When monoclinic In2AlCrS6 in C2/c, no. 15 is calculated with r2SCAN, the elastic constant (C11) is 111 GPa, the elastic constant (C12) is 44.1 GPa, the elastic constant (C13) is 44.2 GPa, the elastic constant (C22) is 141 GPa, the elastic constant (C23) is 56.1 GPa and the elastic constant (C33) is 131 GPa.
When tetragonal Sr2ZrPt4Ga3 in P-4m2, no. 115 is calculated with r2SCAN, the elastic constant (C11) is 108 GPa, the elastic constant (C12) is 67.2 GPa, the elastic constant (C13) is 97.9 GPa, the elastic constant (C33) is 162 GPa, the elastic constant (C44) is 42.6 GPa and the elastic constant (C66) is 6.5 GPa.
When YAu2O4 in C2/c is calculated with r2SCAN, the elastic constant (C44) is 40.7 GPa, the elastic constant (C55) is 55.0 GPa, the elastic constant (C66) is 60.5 GPa, the elastic constant (C15) is -28.3 GPa, the elastic constant (C25) is 6.4 GPa and the elastic constant (C35) is 10.5 GPa.
When monoclinic Ca2Pd2Al in C2/c, no. 15 is calculated with r2SCAN, the elastic constant (C44) is 26.7 GPa, the elastic constant (C55) is 35.1 GPa, the elastic constant (C66) is 36.7 GPa, the elastic constant (C15) is -9.4 GPa, the elastic constant (C25) is 3.4 GPa and the elastic constant (C35) is -8.3 GPa.